Cl_Se-substituted γ-InSe (R3m) at an Cl fraction of 3.12% on the Se site, 5.3×10²⁰ cm⁻³, bulk layered crystal, neutral periodic doping, site neighboring 3 In on the upper (+z) half of its layer, lattice not relaxed after doping (undoped r2SCAN+rVV10), without SOC by LAK on r2SCAN+rVV10 geometries (remark: not checked against measurements) -> Ω_cell × rms electron–dopant matrix element Mkk′ for k and k′ 0.94 Å⁻¹ apart at 0.76 eV from the band edge 92 eV Å³
MgAl2O4 spinel (space group Fd-3m), P(Mg) center, under the most favourable growth conditions for the dopant, Δμ_P = 0 eV and Δμ_Mg = -2.57 eV relative to the elemental phases by r2SCAN with HSE06 band edges (remark: an unsure finite-size correction; not checked against measurements) -> defect formation energy of the +3 charge state for EF at the valence band edge -8.79 eV, formation energy for EF in the middle of the band gap 1.99 eV
amorphous SiO2 on amorphous InGaZnO4, added N atom (bonded to 1 O at 1.43 Å, 1 Si at 1.83 Å and 2 In at 2.12 to 2.13 Å; 1.9 Å into the amorphous InGaZnO4 from the interface) at an O vacancy with 2 N in place of 2 O beside it (charge +2; 1.1 Å into the amorphous InGaZnO4 from the interface) in a stack by r2SCAN ΔSCF on HSE06 geometries (remark: atoms' shifts narrowly missed their lab check; one small model of the interface; includes a wider rearrangement of the stack; an unsure alignment) -> N 1s core-level binding energy referenced to the a-InGaZnO4 VBM (calibrated against one experimental line) 397.35 eV
gas-phase dissociation Co(CO)(NO)(thf)⁺ → Co(NO)(thf) + CO⁺, thf: tetrahydrofuran by ωB97M-V//ωB97X-D3(BJ) (remark: not checked against measurements; spin-contaminated) -> ΔE_diss(0 K) 9.14 eV
the aqueous equilibrium [Mn(C6H6O7)(H2O)3] + H2O ⇌ [Mn(C6H5O7)(H2O)4]⁻ + H⁺, ligand, in any protonation state: citrate by ωB97M-V/SMD//B3LYP-D4 with no outer waters and a literature proton hydration energy (remark: this method missed its lab check; the method's mean absolute error on like measurements is 4.1 log units) -> acid ionization constant (pK_a) at 25 °C 7.0, ΔG°_rxn(25 °C) 39.9 kJ mol⁻¹
Dy-doped rutile TiO2 with 1 Dy replacing Ti and 1 interstitial H per 16 formula units, stress-free P1 cell, most stable atomic arrangement found, axes from the ideal rutile unit cell (a ≤ b) by PBEsol (remark: the same calculation in r2SCAN+rVV10 missed its lab check; the rutile cell can't hold a distortion that may lower it; the cell is polar, so this may be a frozen ferroelectric's response; undoped rutile TiO2 comes out much too soft) -> soft phonon frequency for polarization along a 36 cm⁻¹, soft-mode frequency along the b axis 47 cm⁻¹, frequency of the c-polarised soft phonon 64 cm⁻¹, relative weight of the soft mode in the phonon part of the permittivity (E ∥ a) 0.16, relative contribution of the soft mode to the lattice dielectric constant along b 0.37, relative weight of the soft mode in the phonon part of the permittivity (E ∥ c) 0.30
*N2O → *NO + *N on Rh(111) predosed with oxygen to 9.9 atoms nm⁻², surface cell area 1.01 nm² by RPBE//rev-vdW-DF2 (remark: the layer rearranges into a higher form than its reference, and a lower one may exist; the barrier may be far too high, as the path may not begin at the reactant's lowest pose; the search may have missed a lower arrangement of the layer; the saddle is mainly another motion than the bond's breaking) -> activation barrier for the back reaction starting from separately adsorbed products 0.81 eV
amorphous In-Ga-Zn-O (In:Ga:Zn = 10:1:1), O atom (bonded to 4 In; 2.96 Å from the defect) at interstitial H (charge +1; as a hydroxyl; nearest metals Zn at 2.5 Å, In at 2.8 Å, In at 2.9 Å, In at 2.9 Å and In at 3.0 Å) by HSE06 on r2SCAN geometries (remark: such values missed their lab check; a learned potential made the glass) -> ¹⁷O quadrupole coupling constant (C_Q) -2.59 MHz